First-principles data

DD-RSH-CAM run on MgHg2Zn3Se6 (Pmm2), at 2 GPa finished: calculated VBM–CBM gap = 1.56 eV
LDA run on K2HgSnSe4 (I-42m) finished: calculated minimum direct band gap = 1.535 eV
HSE06 run on Li2O (Pnma), +3% biaxial strain in the (100) plane finished: calculated minimum direct band gap = 6.871 eV, mh* (harmonic average over directions) = 1.465 m_0, elastic strain energy = 5.684 meV per atom, average in-plane normal stress (+ tensile, − compressive) = 4.281 GPa
LDA run on Hf3S2Se2Te2 (P3m1), shear strain of +5.4% between the [1-100] and [0001] directions finished: density of states within about 0.2 eV of the Fermi energy = 0.232 states/eV per atom
r2SCAN run on Cd3HgSeS3 (P1) finished: atomic volume = 26.5 Å^3/atom
CAM-B3LYP run on Cd3ZnS3Te (P3m1), +2% axial strain in the [11-20] direction finished: calculated VBM–CBM gap = 3.10 eV
r2SCAN run on Ni2AgCu6Sn3 (Imm2), at 20 GPa finished: density of states within about 0.4 eV of the Fermi energy = 0.334 states/eV per atom
rVV10 run on EuRuAs (P4/nmm) finished: density ρ = 8.535 g/cc, mean nearest-neighbour distance = 2.737 angstrom, unit-cell edge length a = 4.241 angstrom, c-axis length = 7.096 angstrom, mean bond length between the Eu site and its 8 nearest neighbours = 3.164 angstrom
PBEsol run on La2PtLi (Pmc21), constrained to the La2PtPd lattice finished: density of states within about 0.2 eV of the Fermi energy = 0.975 states/eV per atom
PET-OMat-S (machine-learned potential) run on MnFeRhGe (F-43m) finished: atomic volume = 12.8 Å^3/atom
HSE06 run on La4Al3In (C2/m) finished: calculated VBM–CBM gap = 0.00 eV
PBEsol run on AlCuS2 (R-3m) finished: electron effective mass = 0.38 m_0; vs lab value: AlCuS2 (I-42d): electron mass 0.12 m_e (single crystal, exciton reflectivity analysis)
HSE06 run on Pb4SnS2Se3 (R-3m) finished: calculated VBM–CBM gap = 0.62 eV
LDA run on VNi7 (Fm-3m) (remark: doubtful) finished: atomic volume = 10.2 Å^3/atom
LDA run on SrAl2S4 (I422) (remark: doubtful: it includes the strain energy of another functional's geometry) finished: heat of formation = -1.56 eV/atom
PBEsol run on NaCdF3 (Pm-3m) finished: electron effective mass = 0.46 m_0